Computed values

## cubic BaO3Ti (Pm-3m)
revPBE results
calculated band gap Eg: 1.69 eV
lab value: band gap = 3.41 eV (thermal gap from high-temperature equilibrium conductivity (above 600 C), conductivity minimum vs PO2)

## Mo2SSe2Te (P21/m), biaxially strained by -1.2% in the (001) plane
PBE+D3(BJ) results
calculated band gap Eg: 0.85 eV

## HfO2SSn (P4/mmm), at 4 gigapascals
DFT (PBE) results
calculated band gap Eg: 0.75 eV

## CdNiSn8 (C222)
LDA (VWN) results
calculated band gap Eg: 0.00 eV